Simulation summary

Crystal  Space group  Method  Remark  Result
tetragonal SmCo2C2  I4/mmm  PBEsol, harmonic  -  softest optical mode frequency at q = 0 in GGA-PBEsol (negative if unstable) 100 1/cm; GGA-PBEsol frequency of the top Gamma-point phonon excluding the LO shift 635 1/cm; minimum phonon wavenumber over wave vectors that double the unit cell (DFT-PBEsol, negative when imaginary) 43 1/cm; most negative phonon frequency (PBEsol, 0 if no imaginary modes) 0 1/cm; PBEsol highest phonon frequency ω_max 635 1/cm; mean vibrational frequency calculated with the PBEsol functional 335 1/cm
cubic HfRh  Pm-3m  r2SCAN, for the best-conducting or the mean polarisation  above a zero of ε1 at 2.21 eV that is too damped to count  ħω_p of the lowest plasmon (most conductive polarisation or polarisation average) 12.24 eV